First-principles data

Q: What does HSE06@PBE give for InGaAl2N4 (P3m1) (+1% biaxial strain in the (11-20) plane)?
A: The computed smallest valence-to-conduction band gap at the same k-point is 1.935 eV.

Q: What does B3LYP give for In3AlN4 (P3m1)?
A: The computed smallest valence-to-conduction band gap at the same k-point is 1.770 eV.

Q: What does HSE06@PBE give for GeSiO4 (P21) (+3% uniaxial strain along [100])?
A: The computed smallest valence-to-conduction band gap at the same k-point is 6.081 eV.

Task: estimate the GW (G₀W₀@PBE) result for ordered AlP₀.₅As₀.₅ (#160) (ε_[11̄00] = -1.5%, uniaxial).
Answer: computed smallest valence-to-conduction band gap at the same k-point 2.897 eV